1. HgAg2GeTe3S [Cm]: r2SCAN+rVV10 bulk modulus 39 GPa
2. TaHf2C3 [I4/mmm]: r²SCAN bulk modulus 276 GPa
3. PdLa5Te4 [I4/m]: r²SCAN bulk modulus 54 GPa
4. Y2Ca3Ge5 [Cmcm]: r²SCAN bulk modulus 63 GPa